[HSE03] La2AuZn3 [Pmm2]: density of states N(E) averaged over approximately E_F ± 0.4 eV = 0.742 states/eV per atom
[HSE06] FeReMn₂B₄ [Pm, no. 6]: density of states N(E) averaged over approximately E_F ± 0.4 eV = 0.183 states/eV per atom, spin polarisation of the electronic states near the Fermi level = -26.17 %, maximum site-projected spin moment = 3.376 μB, excess enthalpy over a mechanical mixture of Pm Mn₃FeB₄ and Pm Re₃FeB₄ = -80.73 meV/atom
[LDA] Ta3P5 [Cmcm], +3% biaxial strain in the (010) plane, other dimensions held: density of states N(E) averaged over approximately E_F ± 0.4 eV = 0.516 states/eV per atom
[LDA] PdCu₅Ir₄ [P2/m, no. 10]: density of states N(E) averaged over approximately E_F ± 0.4 eV = 0.661 states/eV per atom, excess enthalpy over a mechanical mixture of R-3m Ir₂Pd₃ and R-3m Ir₂Cu₃ = -32.32 meV/atom
[r2SCAN] CrTiC [P4/nmm, no. 129]: density of states N(E) averaged over approximately E_F ± 0.4 eV = 0.320 states/eV per atom, highest Gamma-point phonon wavenumber of the calculated cell = 674.3 cm^-1
[rev-vdW-DF2] PtSeS [P3m1, no. 156]: density of states N(E) averaged over approximately E_F ± 0.4 eV = 0.199 states/eV per atom, excess enthalpy over a mechanical mixture of P-3m1 PtS₂ and P-3m1 PtSe₂ = 12.58 meV/atom
[r2SCAN] AgPtPd₃Sr [R3m, no. 160]: density of states N(E) averaged over approximately E_F ± 0.4 eV = 0.568 states/eV per atom, highest Gamma-point phonon wavenumber of the calculated cell = 253.1 cm^-1, excess enthalpy over a mechanical mixture of F-43m SrPd₄Ag and F-43m SrPt₄Ag = -2.237 meV/atom
[PBEsol] Ta₄Ti₃ZrSi₄ [I4mm, no. 107]: density of states N(E) averaged over approximately E_F ± 0.4 eV = 0.532 states/eV per atom, highest Gamma-point phonon wavenumber of the calculated cell = 406.2 cm^-1, excess enthalpy over a mechanical mixture of P4/nmm ZrTaSi and P4/nmm TiTaSi = 13.03 meV/atom